Simulation summary

CuBa3Ge5 (space group P-62m, no. 189) was studied in r2SCAN+rVV10, where its net magnetization equals 0.0 μB/atom. Within PBE, ScSmF6 (space group Imma, no. 74) (remark: 4f moments left out) is found to have a net magnetization of 0.0 μB/atom. Within r2SCAN, VMg2H6 (space group P42/mnm, no. 136) is found to have a net magnetization of 0.0 μB/atom. Cu2SiO4 (space group I41/amd, no. 141) was studied in r2SCAN, where its net magnetization equals 0.0 μB/atom. Within r2SCAN, FeKF3 (space group I4/mcm, no. 140) is found to have a net magnetization of 0.0 μB/atom. Within PBE, BiNa6Sb (space group P-6m2, no. 187) is found to have a net magnetization of 0.0 μB/atom. Mn2Rh3As (space group Immm) was studied in r2SCAN, where its net magnetization equals 0.0 μB/atom. Within r2SCAN, YGdF6 (space group P21/m, no. 11) (remark: the magnetic order is undecided) is found to have a net magnetization of 0.9 μB/atom. Within r2SCAN, Ag2KBS3 (space group P2/c, no. 13) is found to have a net magnetization of 0.0 μB/atom. Nb2SiTe4 (space group P21/c, no. 14) was studied in r2SCAN+rVV10, where its net magnetization equals 0.0 μB/atom. Pt3PdEu4 (space group Pmm2, no. 25) was studied in r2SCAN, where its net magnetization equals 3.4 μB/atom. CuY9 (space group P4/mmm, no. 123) was studied in r2SCAN, where its net magnetization equals 0.1 μB/atom. Within r2SCAN, SrTiB2O6 (space group P63/m, no. 176) is found to have a net magnetization of 0.0 μB/atom. K2AgAs (space group Cmcm) was studied in HSEsol, where its net magnetization equals 0.0 μB/atom. Sc3YBa2O8 (space group P4/mmm, no. 123) was studied in PBE, where its net magnetization equals 0.0 μB/atom. Within r2SCAN+rVV10, NaNiRuF6 (space group P312) is found to have a net magnetization of 0.0 μB/atom. TiGe3 (space group Cmcm, no. 63) was studied in r2SCAN, where its net magnetization equals 0.0 μB/atom. V2O2BrCl (space group R3) was studied in PBE, where its net magnetization equals 0.7 μB/atom. Within r2SCAN, BaPbFe2O5 (space group C2) is found to have a net magnetization of 0.0 μB/atom. Within r2SCAN, Co2LaSi3 (space group Cmcm, no. 63) is found to have a net magnetization of 0.0 μB/atom. Ni2CeB2 (space group I4/mmm, no. 139) was studied in r2SCAN, where its net magnetization equals 0.2 μB/atom. NbNaSe2 (space group P63/mmc, no. 194) was studied in HSEsol, where its net magnetization equals 0.0 μB/atom. Within r2SCAN, Cu2CdO2 (space group I-42d) is found to have a net magnetization of 0.0 μB/atom. Within PBE, Bi4Ti3La (space group Fmmm, no. 69) is found to have a net magnetization of 0.0 μB/atom. Within r2SCAN, BiMnRbTe (space group I4/mmm, no. 139) is found to have a net magnetization of 0.0 μB/atom. CuLi2P (space group P63/mmc, no. 194) was studied in r2SCAN, where its net magnetization equals 0.0 μB/atom. Within r2SCAN, IrCa2Si2 (space group C2/m, no. 12) is found to have a net magnetization of 0.0 μB/atom. Al4Mn3Sc2 (space group I4/mmm, no. 139) was studied in r2SCAN, where its net magnetization equals 0.0 μB/atom. Within PBE0, Cs2MgCdH6 (space group Fm-3m) is found to have a net magnetization of 0.0 μB/atom. RhNi6O8 (space group Fm-3m, no. 225) was studied in r2SCAN+U, where its net magnetization equals 0.1 μB/atom. Ca3SrN (space group R3m, no. 160) was studied in r2SCAN, where its net magnetization equals 0.0 μB/atom. SnCsI3 (space group R-3c, no. 167) was studied in r2SCAN+rVV10, where its net magnetization equals 0.0 μB/atom.